compound; symmetry; method; incompressibility [GPa]
intermetallic Zr2FeRh; Fm-3m, #225; MACE-MPA-0 (machine-learned potential); 146
Zr2VS2Se4; P3m1, #156; rVV10; 37
Ca4AsSe2Cl; I4/mmm; PBEsol; 46
indium lead zinc chloride (In2PbZnCl6); R-3, #148; MACE-MPA-0 (machine-learned potential); 24